Calculated properties

When O interstitial defect in amorphous InGaZnO4, cooling rate = 3 K/ps (at a site where it rests at charge 0 as a peroxide ion, with O bonded to Ga at 2.06 Å, In at 2.37 Å, In at 2.44 Å, and O bonded to Ga at 1.86 Å, In at 2.44 Å) is calculated with HSE06 (relaxed in HSE06) (remark: a learned potential made the glass; not checked against measurements, and a related check on crystals missed; one site in one model), the transition level ε(−2/−1) measured down from the CBM is 1.40 eV and the transition level ε(−2/−1) measured from the VBM is 1.24 eV.